We ran harmonic transition-state theory on r²SCAN+rVV10//rev-vdW-DF2 on the reaction HfCpN* → HfN* + (Cp)* on Hf/N-terminated HfN(100) (remark: the same calculation in rev-vdW-DF2 missed its lab check on barriers; the program warned about an electronic state; DFT didn't follow the whole path) and found that its log10 k$_{fwd}$ (s⁻¹) at 200 °C is 3.3, its log10 k$_{fwd}$ (s⁻¹) at 300 °C is 4.9, its log10 k$_{fwd}$ (s⁻¹) at 400 °C is 6.0 and its log10 of the reverse reaction rate per site in s⁻¹ at unit coverages and 300 °C is 9.2.

When substitutional molybdenum (MoC) in cubic diamond (C) (charge +1, 1 unpaired electron) is calculated with PBEsol (remark: rough, as its electronic state depends on the k-points; sensitive to a small gap between the defect's levels), the smallest eigenvalue of the on-site force-constant matrix of Mo is 32.3 eV/Å², the middle eigenvalue of the on-site force-constant matrix of Mo is 44.1 eV/Å² and the maximum principal value of the onsite force-constant tensor Φ$_{ii}$ of the molybdenum atom is 44.7 eV/Å².

We ran r²SCAN+rVV10 on (Zn, Sn)-codoped w-AlN with Zn on 12.5% and Sn on 12.5% of cation sites (stress-free, one quasi-random Al36Zn6Sn6N48 cell) and found that its volume per cation is 22.18 Å3, its lattice parameter ratio c/a is 1.607 and its mean dimensionless internal parameter, u is 0.3810.

We ran HSE06-D3(BJ)//r²SCAN+rVV10 on the reaction [C7H5O2]* + MoCl5 → Cl* + [C7H5O2]MoCl4 at a full inhibitor layer of benzoic acid (bound by PhCOOH + NH2* → C7H5O2* + NH3; 4.3 per nm²) on NH$_2$/NH-terminated amorphous Si$_3$N$_4$ (4.3 NH$_2$/nm², 4.3 NH/nm²) (1.16 nm² cell) (remark: not checked against measurements; from a constrained structure, not a true saddle; its edge-sharing tetrahedra may be unusually reactive; its electronic state is in doubt; one patch of a glass that a learned potential made; the slab has a lower form) and found that its transition-state energy relative to the adsorbed state is 4.22 eV.

We ran RPBE on Ti ad-cluster of 4 atoms on Cu(111) (unreacted with the surface) (remark: the same calculation in r2SCAN+rVV10 missed its lab check) and found that its energy of the heaped or upright form less the flat-lying form is 0.48 eV.

We ran TASK on orthorhombic Ni$_3$Sb (with the a axis shorter than b) (remark: not checked against measurements) and found that its ρ₀λ product along a (constant mean free path approximation) is 6.80 ×10⁻¹⁶ Ω m², its product of bulk resistivity and electron mean free path for current along b, with constant mean free path is 11.2 ×10⁻¹⁶ Ω m², its c-axis ρ₀λ figure of merit in the constant-mean-free-path approximation is 8.76 ×10⁻¹⁶ Ω m² and its orientation-averaged ρ₀λ figure of merit in the constant-mean-free-path approximation is 8.57 ×10⁻¹⁶ Ω m².

We ran ωB97M-V//ωB97X-D3(BJ) on the gas-phase dissociation ZnH(OH)⁺ → Zn(OH) + H⁺ (remark: not checked against measurements) and found that its 0 K dissociation energy is 6.34 eV.

We ran r2SCAN on a Ga atom (bonded to 4 O; 2.99 Å from the defect) at interstitial H (charge -1; as a hydroxyl; nearest metals Zn at 2.5 Å, Ga at 2.5 Å, In at 2.7 Å, Ga at 2.8 Å and Ga at 2.8 Å) in amorphous In-Ga-Zn oxide (In:Ga:Zn = 2:2:1) (remark: such values missed their lab check; a learned potential made the glass; metals trap two of the electrons, and in HSE06 such forms are almost never as stable as charge +1) and found that its ⁷¹Ga C_Q is -13.0 MHz and its quadrupole asymmetry parameter η is 0.37.

We ran one-shot HSE06 on r²SCAN+rVV10 orbitals and geometries on a slab model of the orthorhombic Pca21 ZrO$_2$ (110) surface (free-standing, 8 cation layers) (polar axis c, with 3 NH3 taken up on each face per 37 Å² cell) (remark: not checked against measurements; some molecules are loosely bound and turn easily; sensitive to the arrangement of H; the k-mesh can miss a band edge) and found that its E$_{vac}$ − E$_{VBM}$ averaged over both surfaces is 5.94 eV, its electron affinity χ (two-surface average) is 0.71 eV and its calculated band gap (counting any surface states) is 5.23 eV.

We ran G0W0 from r²SCAN + r²SCAN relaxation energies on As on O's site in rutile GeO2 in P42/mnm (remark: an unsure finite-size correction; the host's gap may be too narrow; not converged with the cell's size; not checked against measurements) and found that its (3+/+) CTL above the VBM is 2.76 eV.

When solid SiH3I (molecular crystal, space group P21/c, 4 formula units per primitive cell) is calculated with rev-vdW-DF2, the mean distance between bonded silicon and iodine atoms is 2.498 Å, the shortest intermolecular iodine–silicon contact distance is 3.72 Å, the shortest intermolecular iodine–hydrogen contact distance is 3.06 Å and the smallest intermolecular Si–Si separation is 4.24 Å.

When SiH$_2$OC(CH$_3$)(CHC(CH$_3$)(O)) adsorbed at the Co/Si-terminated (110) face of CoSi$_2$ is calculated with r²SCAN+rVV10//rev-vdW-DF2 (remark: the same calculation in rev-vdW-DF2 missed its lab check), the ΔE$_f$ [CH$_4$(g)/H$_2$O(g)/SiH$_4$(g)/H$_2$(g) reference] is 2.70 eV.

We ran transition-state theory on optB88-vdW//r²SCAN+rVV10 on the reaction Hf(NMe2)4 → Hf(NMe2)3* + NMe2* (Hf(NMe2)4 = tetrakis(dimethylamido)hafnium) at a full inhibitor layer of pyridine (bound by pyridine → C5H4N* + H*; 3.8 per nm²) on bare TiSi$_2$(001) in the C54 phase (1.57 nm² cell, gas at 10 Pa) (remark: not checked against measurements; an unconfirmed saddle; the inhibitors move aside, over an unknown barrier; the product can fall back, so it assumes a further step that takes 1 s; the slab has a lower form; with estimated vibrations) and found that its log10 of the net rate per site in s⁻¹ at 150 °C, ignoring competing reactions is -31.0, its log10 of the net rate per site in s⁻¹ at 250 °C, ignoring competing reactions is -27.3 and its log10 of the net rate per site in s⁻¹ at 350 °C, ignoring competing reactions is -25.9.

We ran ωB97X-D3(BJ) on gaseous Sb(SiMe3)⁺ (doublet, rearranged, cation of: (trimethylsilyl)antimony) and found that its ZPVE is 3.024 eV.

We ran transition-state theory with Eckart tunneling on PW6B95-D3(BJ)//ωB97X-D3(BJ) on the exchange reaction Al(CH$_3$)$_3$(g) + Si$_2$H$_6$(g) → AlH(CH$_3$)$_2$(g) + CH$_3$SiH$_2$SiH$_3$(g) (remark: not checked against measurements) and found that its log10 k$_{HPL}$ at 100 °C (k in cm³/molecule/s) is -26.1, its log10 k$_{HPL}$ at 200 °C (k in cm³/molecule/s) is -23.7, its log10 k$_{HPL}$ at 300 °C (k in cm³/molecule/s) is -22.1 and its log10 k$_{HPL}$ at 400 °C (k in cm³/molecule/s) is -20.9.

We ran rev-vdW-DF2 on the surface reaction AlCl* + H* = Al* + HCl* on the Al/Co-terminated (110) facet of CoAl (remark: this method puts whole depositions too far uphill) and found that its reaction energy at infinite separation of the adsorbed species is 2.52 eV.